Simulation summary

We ran r2SCAN+rVV10 on an isolated Ru adatom on Cu(100) with 25% Pd in the top layer (remark: the added element's arrangement is assumed) and found that its energy change on exchange with a surface atom is -0.452 eV.

We ran r2SCAN+rVV10 on a single Mo adatom on Mo(110) with a 3:1 Mo:Mg mixed surface layer (remark: the added element's arrangement is assumed) and found that its energy change on exchange with a surface atom is -1.790 eV.

When an isolated Ru adatom on Ta(110) with 25% Pt in the top layer is calculated with r2SCAN+rVV10 (remark: the added element's arrangement is assumed), the energy change on exchange with a surface atom is -0.311 eV.

We ran RPBE on an isolated Ru adatom on Co(0001) with 25% Zn in the top layer (remark: the added element's arrangement is assumed) and found that its energy change on exchange with a surface atom is -1.076 eV.

When a single Ru atom adsorbed on Nb(100) is calculated with r2SCAN+rVV10, the energy change on exchange with a surface atom is 0.764 eV.

We ran r2SCAN+rVV10 on an isolated W adatom on one Au layer pseudomorphic with Ru(0001) (remark: the adatom is metastable, as it's lower once it enters or rearranges the surface; functionals disagree on its spin; the added element's arrangement is assumed) and found that its energy change on exchange with a surface atom is -4.223 eV.

When a single Mo atom adsorbed on Ag(110) is calculated with r2SCAN+rVV10 (remark: the adatom is metastable, as it's lower once it enters or rearranges the surface), the energy change on exchange with a surface atom is -0.332 eV.

We ran PBEsol on a single Ru atom adsorbed on Ir(110) (remark: functionals disagree on its spin) and found that its energy change on exchange with a surface atom is -0.024 eV.